Computed values

## boron interstitial at the coincident-site interface joining RuAl(110) to the Si-terminated 3C-SiC(111) face, one solute atom per 1.64 nm², with SiC strained 0.8% and -1.3% to fit a 13:20 surface-cell match at 16.1° rotation
RPBE results
remark: the same calculation in r2SCAN missed its lab check; an idealized interface, with no sites tried inside the SiC; a lower, rearranged form isn't counted; includes a transfer of charge that parted faces wouldn't have
Rice-Wang ΔW<sub>sep</sub> per solute, solute retained on the cleaved SiC surface (< 0 embrittling): -0.24 eV

## AlN(0001) surface terminated by NH<sub>2</sub> on three quarters of the top Al and by NH<sub>3</sub> on the remaining quarter, reaction N-H* + MoO2Br2 → N-MoOBr2(OH)*, 1.00 nm² supercell
rev-vdW-DF2//r²SCAN+rVV10 results
remark: r2SCAN+rVV10 missed its lab check on barriers; a lower path may exist; a proton moves first, over the path's highest saddle; includes a surface proton's move; other bonds change too; the polar slab has an unscreened field
energy barrier with respect to the adsorbed state: 0.18 eV

## amorphous ternary oxide containing indium and gallium in a mole ratio of 1 to 5, O atom (bonded to 3 Ga; 2.31 Å from the defect) at interstitial H (charge -1; as a hydroxyl; nearest metals Ga at 2.4 Å, Ga at 2.7 Å, In at 2.7 Å, Ga at 2.9 Å and Ga at 3.6 Å)
DFT-r2SCAN results
remark: such values missed their lab check; a learned potential made the glass; metals trap two of the electrons, and in HSE06 such forms are almost never as stable as charge +1; includes a lasting rearrangement of the glass
¹⁷O C_Q: -4.63 MHz
asymmetry parameter η of the electric field gradient tensor: 0.76

## gaseous CH3CHCH2, N<sub>2</sub> bath gas at 100 Pa, reactant at 10 Pa
unimolecular rate theory on CCSD(T)//PBE0-D3(BJ) results
remark: the same calculation in ωB97M-V missed its lab check on main-group rates; faster routes may be missing; the program warned about an electronic state
lg(k<sub>upper</sub> / s⁻¹) at 100 °C, one-step unimolecular decomposition, sum over channels: -35.1
lg(k<sub>upper</sub> / s⁻¹) at 200 °C, one-step unimolecular decomposition, sum over channels: -24.2
lg(k<sub>upper</sub> / s⁻¹) at 300 °C, one-step unimolecular decomposition, sum over channels: -17.1
lg(k<sub>upper</sub> / s⁻¹) at 400 °C, one-step unimolecular decomposition, sum over channels: -12.1
conservative (lower-bound) decomposition temperature, total one-step unimolecular rate of 0.01 s⁻¹: 770 °C

## 1L-MoS<sub>2</sub> after S → Cl exchange of 1.4 S per nm², 1.40 nm² surface cell
HSE06//r²SCAN+rVV10 results
valence band edge of the slab, referenced to the vacuum level: -5.01 eV
lowest empty electronic level of the slab, measured from vacuum: -4.16 eV

## shorted ZrO<sub>2</sub>-based FeCAP (Pca21 phase, (111) orientation) with NiSi<sub>2</sub>(111) electrodes terminated by silicon, film thickness 6 cation planes, fluorite-structured NiSi<sub>2</sub> strained in-plane to match the film, atomically sharp interfaces, single-domain state, P measured from cubic fluorite
PBEsol on r²SCAN+rVV10 geometries results
remark: the same calculation in r2SCAN+rVV10 missed its lab check; the electrode is strained by up to 5.6%; includes any change in the interface's bonding
electron barrier with polarization pointing away from the electrode minus that with it pointing toward the electrode: -0.35 eV

## monoclinic hafnia (P2<sub>1</sub>/c), ruthenium interstitial defect
DFT-r2SCAN results
remark: the spin is unsure; a lower state may be missing
unpaired-spin count for q = +5: 1
unpaired-spin count for q = +4: 2
unpaired-spin count for q = +3: 1
unpaired-spin count for q = +2: 0.0
unpaired-spin count for q = +1: 1
unpaired-spin count for q = 0: 0.0

## gaseous GeCl3(O2CH), name: trichloro(formato)germane
ωB97X-D3(BJ) results
zero-point energy: 0.784 eV
smallest harmonic wavenumber: 85 cm-1
highest harmonic vibrational frequency: 3090 cm-1

## gas-phase reaction AlHF2 → AlF2 + H
ωB97M(2)//PBE0-D3(BJ) results
remark: not checked against measurements
ΔH<sub>diss</sub>(298 K) of the bond: 355.3 kJ mol⁻¹

## SiO<sub>2</sub>(101) (α-cristobalite, single SiOH: 4.9 nm⁻²), F atom (bonded to Ge; accepting an H bond from O; one of 3 alike) of intact adsorbed GeF4, θ = 0.61 nm⁻²
PBEsol ΔSCF on r²SCAN+rVV10 geometries results
remark: its lab check passed, but had no case like this; at best metastable, as a reacted form is lower
F 1s XPS peak position on a binding-energy scale zeroed at the adsorbate-free surface's vacuum level and calibrated with one measured line: 692.07 eV

## amorphous InGaZnO4 of low density (4.75 g/cm³), In atom (neighbours O at 2.05, 2.07, 2.10, 2.21 and 2.23 Å; nearest metal Ga at 2.91 Å; 3.51 Å from the defect) at interstitial H (charge 0; as H on metal; nearest metals Zn at 1.6 Å, In at 2.1 Å, Zn at 3.2 Å, In at 3.5 Å and Ga at 3.6 Å)
DFT-r2SCAN results
remark: a learned potential made the glass; the structure isn't a minimum in HSE06; this form is never the stable one in HSE06
atomic s spin population ρ<sub>s</sub> in the PAW sphere: -0.001 electrons
n<sub>p</sub>↑ − n<sub>p</sub>↓ within the atomic PAW sphere: -0.002 electrons
d contribution to the atomic spin moment inside the PAW sphere: 0.000 electrons

## Br-exchanged Si(111):H (one H per top Si atom) with 5.2 H per nm² converted to Br, reaction H(surface) + 1/2 Br2(g) → Br(surface) + 1/2 H2(g), 1.15 nm² surface cell
r²SCAN+rVV10 results
remark: this method missed its lab check on metals
mean energy change of the reaction on going from zero to this coverage: -1.42 eV